Simulation summary

crystal; space group; method; computed band gap [eV]
NiAg3In8; P422; GGA-PBE; 0.0